At the r²SCAN level, the (11-1) surface of CrTi3Te6 in C2/m shows a surface energy of 0.41 J/m2.
According to r²SCAN+rVV10, the (10-11) surface of NaZn4As3 in R-3m has a surface energy of 0.62 J/m2.
At the r²SCAN+rVV10 level, the (114) surface of AgCuHgGeTe4 in I-4 shows a surface energy of 0.46 J/m2.
At the r²SCAN+rVV10 level, the (111) surface of Rb2AlF5 (rubidium pentafluoroaluminate) in P4/mmm shows a surface energy of 0.43 J/m2.